Calculated properties

Calculations on Zr₂PtNiGe₂ in P-4m2 with DFT-PBEsol yield a formation energy of -0.92 eV/atom.

Calculations on LiCu₃TiSe₄ in P-43m with r2SCAN+SOC yield a formation energy of -0.83 eV/atom.